DFT results

interstitial O in amorphous In-Ga-Zn oxide (In:Ga:Zn = 2:1:2) (at a site where it rests at charge 0 as a peroxide ion, with O bonded to Zn at 2.10 Å, In at 2.20 Å, In at 2.23 Å, and O bonded to In at 2.30 Å, In at 2.41 Å, In at 2.44 Å) was studied in HSE06 (relaxed in HSE06) (remark: a learned potential made the glass; not checked against measurements, and a related check on crystals missed; the RPA puts such levels lower in energy; one site in one model), where its (−2/0) charge transition level below the CBM equals 0.94 eV. Within DD-PBE0, Cl-doped amorphous Ga-Zn-O (one Cl_O, Ga:Zn = 5:1) (3-fold O site, pre-defect bonds to Ga of 1.85/1.85/1.89 Å) (remark: a learned potential made the glass; not checked against measurements; one site in one model; the ion has left its site, so it's more like an interstitial near a neutral vacancy; a lower form of another sort isn't counted) is found to have a (−1/+1) charge transition level below the CBM of 0.87 eV. Within HSE06, interstitial H in amorphous In-Sn-Zn oxide (In:Sn:Zn = 4:1:1) (mean over sites) (remark: a learned potential made the glass; not checked against measurements; the RPA puts such levels lower in energy; some of its traps are shallow in r2SCAN, and may ionise in a larger cell) is found to have a (−1/+1) charge transition level below the CBM of -1.07 eV and an E_CBM − ε(+1/-1), with any energy-lowering hop made in each charge state of -1.09 eV. Within HSE06, Ni on Ba's site in tetragonal BaTiO3 (space group P4mm) (remark: the perfect host is probably unstable at 0 K; less sure for a partly filled d or f shell; the host's gap is unsure; this method missed its lab check) is found to have a (−1/0) charge transition level below the CBM of 0.27 eV. Within HSE06 (relaxed in HSE06), H interstitial in amorphous In-Hf-Zn-O (In:Hf:Zn = 3:1:2) (mean over samples) (remark: a learned potential made the glass; not checked against measurements; the RPA puts such levels lower in energy; some of its traps are shallow in r2SCAN, and may ionise in a larger cell) is found to have an EC − ε(+1/-1) with each charge state at its lowest-energy site of -0.27 eV. Within DD-PBE0, H at an interstitial site in amorphous In-Sn oxide (In:Sn = 9:1 at. ratio) (mean over samples) (remark: a learned potential made the glass; not checked against measurements; some of its traps are shallow in r2SCAN, and may ionise in a larger cell) is found to have an EC − ε(+1/-1) with each charge state at its lowest-energy site of -0.88 eV. Within HSE06, Zn on Li's site in ferroelectric LiTaO3 (space group R3c) (remark: a less sure level; may be too deep; the host's gap is unsure; this method missed its lab check) is found to have a donor ionization energy (0/+1) of 0.18 eV. Within DD-RSH-CAM, Ta on Be's site in wurtzite BeO (space group P63mc) (remark: spin-orbit coupling matters here, and is left out; less sure for a partly filled d or f shell; the host's gap may be too wide) is found to have a (−4/−3) charge transition level below the CBM of 0.98 eV. F-doped amorphous Ga-Zn-O (one F_O, Ga:Zn = 1:2) (at the oxygen site bound to gallium at 1.83 and 1.85 Å and to zinc at 1.99 Å before defect formation) was studied in HSE06 (relaxed in HSE06) (remark: a learned potential made the glass; not checked against measurements; one site in one model; one of its charges may have a lower form; includes a lasting rearrangement of the glass), where its (−1/+1) charge transition level below the CBM equals -0.52 eV. Within rev-vdW-DF2, h-BN (monolayer, free-standing), defect: Hf_B (remark: the conduction band edge is a weakly bound state; such values missed their lab check) is found to have a donor ionization energy (0/+1) of 3.05 eV. Within r2SCAN, N-doped amorphous Ga-Zn-O (one N_O, Ga:Zn = 1:5) (O site originally coordinated by four Zn atoms at 1.85, 1.94, 2.02 and 2.44 Å) (remark: a learned potential made the glass; not checked against measurements, and a related check on crystals missed; a single hole may be bound too weakly; one site in one model; includes a lasting rearrangement of the glass) is found to have a donor ionization energy (0/+1) of 0.62 eV and a (0/+1) charge transition level above the VBM of 0.72 eV. Within DD-PBE0, O interstitial in amorphous In-Ga-Zn-O (In:Ga:Zn = 1:1:2) (at a site where it rests at charge 0 as a peroxide ion, with O bonded to In at 2.17 Å, Zn at 2.25 Å, In at 2.31 Å, and O bonded to Zn at 1.95 Å, In at 2.12 Å) (remark: a learned potential made the glass; not checked against measurements, and a related check on crystals missed; a single hole may be bound too weakly; one site in one model) is found to have a (−1/0) charge transition level below the CBM of 1.27 eV, a (−2/−1) charge transition level below the CBM of 1.98 eV, an acceptor ionization energy (−1/0) of 2.18 eV and a (−2/−1) charge transition level above the VBM of 1.47 eV. an O vacancy in amorphous In-Ta oxide (In:Ta = 5:1) (mean over sites) was studied in r2SCAN (remark: a learned potential made the glass; not checked against measurements; the RPA puts such levels lower in energy; single trapped electrons weren't searched, and may be lower in hybrids; some of its traps are shallow in r2SCAN, and may ionise in a larger cell; at some sites another trap is over 1 eV lower), where its (0/+2) charge transition level below the CBM equals -0.53 eV and its E_CBM − ε(+2/0), with any energy-lowering hop made in each charge state equals -0.56 eV. Within HSE06, O at an interstitial site in amorphous In-Ga oxide (In:Ga = 2:1 at. ratio) (at a site where it rests at charge 0 as a peroxide ion, with O bonded to Ga at 2.14 Å, In at 2.24 Å, In at 2.44 Å, and O bonded to Ga at 2.05 Å, In at 2.23 Å, In at 2.40 Å, In at 2.63 Å) (remark: a learned potential made the glass; not checked against measurements, and a related check on crystals missed; a single hole may be bound too weakly; one site in one model; a lower form of another sort isn't counted) is found to have a (−1/0) charge transition level below the CBM of 1.09 eV and an acceptor ionization energy (−1/0) of 1.42 eV. Cl on O's site in amorphous InGaZnO4 of low density (5.53 g/cm³) (at an O site originally bonded to In at 2.14 Å, In at 2.18 Å, In at 2.25 Å, In at 2.26 Å) was studied in DD-PBE0 (remark: a learned potential made the glass; not checked against measurements; one site in one model; one of its charges may have a lower form; the ion has left its site, so it's more like an interstitial near a neutral vacancy), where its (−1/+1) charge transition level below the CBM equals -0.16 eV. O interstitial in amorphous In-Ga-Zn-O (In:Ga:Zn = 1:3:2) (site whose relaxed q = 0 state is a peroxy group, bonds in Å: first O to Ga 1.88 and Zn 2.05, second O to Zn 2.13 and In 2.21) was studied in HSE06 (remark: a learned potential made the glass; not checked against measurements, and a related check on crystals missed; a single hole may be bound too weakly; one site in one model; includes a lasting rearrangement of the glass), where its (−1/0) charge transition level below the CBM equals 0.64 eV, its (−2/−1) charge transition level below the CBM equals 1.53 eV, its acceptor ionization energy (−1/0) equals 2.18 eV and its (−2/−1) charge transition level above the VBM equals 1.28 eV.